According to GGA-PBEsol, rhombohedral PdSnS₂ (R3̄m, #166) has a density of states within about 0.2 eV of the Fermi level of 0.567 states/eV per atom, a mean Fermi velocity of 6.362 10⁵ m/s, a shear modulus (Hill average) of 31.39 GPa, a Young's modulus (Hill average) of 84.84 GPa, an elastic constant C11 of 135.5 GPa and an elastic constant C12 of 76.25 GPa.

At the M11-L level, tetragonal YAuZnAl₂ (I4mm, #107) shows a density of states within about 0.2 eV of the Fermi level of 0.357 states/eV per atom.

According to GFN1-xTB (tight binding), trigonal GaAlP₂ (P3m1, #156) (+3% uniaxial strain along [11-20]) has an energy relative to the unstrained cell of 5.894 meV/atom and a uniaxial stress, positive in tension of 2.832 GPa.

At the PET-OMAD-S (machine-learned potential) level, orthorhombic CdSb₂ (Pna2₁, #33) shows a shear modulus (Hill average) of 10.64 GPa, a Young's modulus (Hill average) of 29.07 GPa, a Poisson's ratio (Hill average) of 0.366, a longitudinal speed of sound in a polycrystal of 2.996 km/s, a transverse speed of sound in a polycrystal of 1.377 km/s and an elastic Debye temperature of 141.1 K.

At the MACE-MPA-0+D3(BJ) (machine-learned potential) level, rhombohedral KLi₂Sb (R3̄m, #166) shows an energy of formation of -0.6 eV/atom.

At the rev-vdW-DF2 level, orthorhombic La₂YTi (Pmmm, #47) shows a volume of 29 Å³/atom.

At the r²SCAN level, orthorhombic TiGeO₄ (Cmmm, #65) (at 15 GPa) shows a lattice constant a of 6.253 Å, a lattice constant b of 6.288 Å, a lattice constant c of 2.868 Å, a density of 5.434 g/cm³, a mean distance to the nearest neighbour of 1.874 Å and a shortest distance from O to its first shell of neighbours of 1.863 Å.

According to GGA-PBEsol, trigonal CdHg₂ZnS₄ (P3m1, #156) (remark: doubtful: the gap is so narrow that the bands may be inverted) has a mean electron mass of 0.04 m_e.